First-principles data

Crystal  Symmetry  Case  Method  Result
Fe-cordierite (Fe₂Al₄Si₅O₁₈)  -  -  PBEsol+DMFT at 600 K with no U on the anions  photon energy at which an insulator's absorption reaches 5 per μm by DMFT 6.2 eV; absorption coefficient at 633 nm by DMFT 0.0 per μm; reflectance at 633 nm by DMFT 6 %; gap of the paramagnet in DMFT's optics 2.8 eV; solar absorptance of an insulator's 200 nm film by DMFT 0.00 %
ullmannite-type PdSbS  P213  -  Meep, on r2SCAN+rVV10  wire-grid extinction ratio at 193 nm 20.6 dB; wire-grid transmittance at 193 nm 27 %
Zn₃In₂F₈  R3̄m  -  DD-r2SCANH with spin-orbit coupling  calculated band gap 4.8 eV
Sr₃Ir₂O₇  P2/c  -  r²SCAN  magnetic moment 0.0 μB/atom
Sc6TcBi2  P-62m  (21-30) surface  r²SCAN  surface energy 1.0 J/m2
MgBeSe2  I-42d  -  r²SCAN  volume 21 Å³/atom
GeO₂  Fdd2  -  AMSET (on r2SCAN's bands)  mobility of electrons in the photodiode 56.6 cm²/(V s); mobility of holes in the photodiode 1.2 cm²/(V s)
Tb₄GaS₃  Pm3̄m  (100)-oriented surface  r²SCAN  surface energy 0.8 J/m2
ZnNi₄O₅  C2/m  -  r²SCAN  calculated least direct gap 2.28 eV
SrCu2(SeO3)2Cl2  P21  -  HSE06  highest vibration at Γ, without the longitudinal shift, in HSE06 856 cm⁻¹; strength of the strongest infrared line in HSE06 1004 km/mol per formula unit; strength per volume of all the infrared lines in HSE06 27.07 km/mol per Å³; share of the strongest infrared line in the strength of all, in HSE06 17 %
Th₂Pd  I4/mcm  -  r²SCAN  magnetic moment 0.0 μB/atom
Y2Si3  Imm2  -  r²SCAN  shear modulus 46 GPa; Young's modulus 117 GPa